First-principles data

reaction of the HF₂⁻ anion with Y(OH)₂(H₂O)–OY(OH)₂(H₂O) (model compound for Y₂O₃) that cleaves the Y–O linkage in water, 3 additional explicit water molecules, 1 M etchant, pathway in which the metal first binds the incoming group by ωB97M-V/C-PCM//B3LYP-D4 (remark: this method missed its lab check; the metal has fewer neighbors than in many solids, so may react far more easily than its film; the metal may hold too few waters; ωB97M-V's barriers on metals are below measured ones; forms with a further bridge, which can be much lower, were left out) → Gibbs free energy of activation ΔG‡ at 25 °C for the greatest climb from the reactants or any previously reached minimum 64.9 kJ/mol, log10 of the reaction rate per bond in 1/s from the Eyring equation at 25 °C with 1 M etchant 1.4
aqueous cleavage of the Si-O bond of Si(OH)3-OAl(OH)3⁻ (a cluster model of a silicate of Al) by HF, extra explicit waters: 3, etchant: 1 M, mechanism: associative, path: alternative to the lowest found by ωB97M-V/SMD//B3LYP-D4 (remark: this method missed its lab check; the metal has fewer neighbors than in many solids, so may react far more easily than its film; the metal may hold too few waters; forms with a further bridge, which can be much lower, were left out) → Gibbs free energy of activation ΔG‡ at 25 °C for the greatest climb from the reactants or any previously reached minimum 70.2 kJ/mol
Zr–O bond cleavage in Zr(OH)₃-OZr(OH)₃ (a cluster model of ZrO₂) by H₂O₂ in aqueous solution with the reagent's O–O bond left intact, 3 additional explicit water molecules, 1 M etchant, pathway in which the metal first binds the incoming group by ωB97M-V/C-PCM//B3LYP-D4 (remark: this method missed its lab check; the metal has fewer neighbors than in many solids, so may react far more easily than its film; the metal may hold too few waters; ωB97M-V's barriers on metals are below measured ones; forms with a further bridge, which can be much lower, were left out) → Gibbs free energy of activation ΔG‡ at 25 °C for the greatest climb from the reactants or any previously reached minimum 78.1 kJ/mol, log10 of the reaction rate per bond in 1/s from the Eyring equation at 25 °C with 1 M etchant -0.9
the aqueous cleavage of the B-O bond of B(OH)2-OSi(OH)3 (a cluster model of borosilicate glass) by water (helped by acetic acid), 3 further explicit waters, etchant at 1 mol/L, associative path by PBE0-D3(BJ)/SMD//B3LYP-D4 (remark: this method missed its lab check) → Gibbs free energy of activation ΔG‡ at 25 °C for the greatest climb from the reactants or any previously reached minimum 43.6 kJ/mol, log10 of the reaction rate per bond in 1/s from the Eyring equation at 25 °C with 1 M etchant 5.2
aqueous-phase breaking of the Si-H bond of SiF₃-H by the F⁻ ion, 3 added explicit waters, c(etchant) = 1 mol/L, along the associative path by PBE0-D3(BJ)/SMD//B3LYP-D4 (remark: this method missed its lab check) → Gibbs free energy of activation ΔG‡ at 25 °C for the greatest climb from the reactants or any previously reached minimum 66.2 kJ/mol, log10 of the reaction rate per bond in 1/s from the Eyring equation at 25 °C with 1 M etchant 1.2
aqueous-phase scission of the Si-O linkage by F⁻ in the Si(CH₃)(OH)₂-OSi(OH)₃ cluster representing a low-κ organosilicate dielectric, 3 added explicit waters, c(etchant) = 1 mol/L, along the associative path by ωB97M-V/SMD//B3LYP-D4 (remark: this method missed its lab check) → Gibbs free energy of activation ΔG‡ at 25 °C for the greatest climb from the reactants or any previously reached minimum 59.8 kJ/mol, log10 of the reaction rate per bond in 1/s from the Eyring equation at 25 °C with 1 M etchant 2.3, dilute-limit log k at 25 °C (k = second-order Eyring rate constant per bond in M⁻¹ s⁻¹) 2.3
aqueous SiHF₂-H + HF₂⁻ reaction (Si-H bond broken), 3 added explicit waters, c(etchant) = 1 mol/L, along the associative path by ωB97M-V/SMD//B3LYP-D4 (remark: this method missed its lab check) → Gibbs free energy of activation ΔG‡ at 25 °C for the greatest climb from the reactants or any previously reached minimum 40.6 kJ/mol, log10 of the reaction rate per bond in 1/s from the Eyring equation at 25 °C with 1 M etchant 5.7, dilute-limit log k at 25 °C (k = second-order Eyring rate constant per bond in M⁻¹ s⁻¹) 7.3
HF-facilitated water attack on cluster-modeled SiO₂ (Si(OSiH₃)F₂-OSiH₃) with Si-O bond rupture in an aqueous medium, extra explicit waters: 3, etchant: 1 M, mechanism: associative, path: alternative to the lowest found by ωB97M-V/C-PCM//B3LYP-D4 (remark: this method missed its lab check) → Gibbs free energy of activation ΔG‡ at 25 °C for the greatest climb from the reactants or any previously reached minimum 76.3 kJ/mol
the aqueous cleavage of the Si-C bond of Si(OSiH3)3-CH3 (a cluster model of a low-k organosilicate) by water (helped by ethylenediamine), 3 further explicit waters, etchant at 1 mol/L, associative path by ωB97M-V/SMD//B3LYP-D4 (remark: this method missed its lab check) → Gibbs free energy of activation ΔG‡ at 25 °C for the greatest climb from the reactants or any previously reached minimum 154.7 kJ/mol, log10 of the reaction rate per bond in 1/s from the Eyring equation at 25 °C with 1 M etchant -14.3, dilute-limit log k at 25 °C (k = second-order Eyring rate constant per bond in M⁻¹ s⁻¹) -14.3
rupture of the Si–N linkage of Si(NH₂)₂(OH)-NHSiH₃, a molecular model of silicon nitride, by HF together with HCl in aqueous medium, with 3 extra waters treated explicitly, 1 mol L⁻¹ preassembled etchant, via an associative path other than the lowest path identified by ωB97M-V/C-PCM//B3LYP-D4 (remark: this method missed its lab check; the vibrations don't confirm a saddle; ωB97M-V's Si-N barriers are far below those from measured etch rates) → Gibbs free energy of activation ΔG‡ at 25 °C for the greatest climb from the reactants or any previously reached minimum 43.1 kJ/mol
the aqueous oxidation of the Si-H bond of Si(SiH3)(NH2)(OH)-H (a cluster model of silicon with nitrogen) by peracetic acid, 3 further explicit waters, etchant at 1 mol/L, multistep oxidation by ωB97M-V/C-PCM//B3LYP-D4 (remark: this method missed its lab check; probably overstates the barrier, as another protonated group would leave first) → Gibbs free energy of activation ΔG‡ at 25 °C for the greatest climb from the reactants or any previously reached minimum 59.5 kJ/mol, log10 of the reaction rate per bond in 1/s from the Eyring equation at 25 °C with 1 M etchant 2.4
aqueous cleavage of the Si-O bond of Si(OH)3-OCH3 (a cluster model of deposited SiO2) by water, 3 additional explicit water molecules, pure water, associative pathway, not the lowest one found by ωB97M-V/C-PCM//B3LYP-D4 (remark: this method missed its lab check) → Gibbs free energy of activation ΔG‡ at 25 °C for the greatest climb from the reactants or any previously reached minimum 99.4 kJ/mol